DFT results

## VNaF₄ (P2₁/c)
PBEsol+DMFT results
largest screened d-shell local moment in the paramagnetic phase: 1.964 μB
largest equal-time local magnetic moment of any d shell: 2.083 μB

## NiAl₂O₄ (nickel aluminate) (I4₁/amd), Ag_Ni, 1 out of 4
PBEsol+DMFT results
largest screened d-shell local moment in the paramagnetic phase: 1.937 μB
largest equal-time local magnetic moment of any d shell: 1.956 μB

## Al₄Fe₃ (C2/m), V_Fe× (next to 8 Al and 4 Fe), supercell size: 42 atoms
PBEsol+DMFT results
largest screened d-shell local moment in the paramagnetic phase: 1.454 μB
largest equal-time local magnetic moment of any d shell: 2.094 μB

## Fe₃Al (triiron aluminide) (Immm)
PBEsol+DMFT results
largest screened d-shell local moment in the paramagnetic phase: 2.206 μB
largest equal-time local magnetic moment of any d shell: 2.534 μB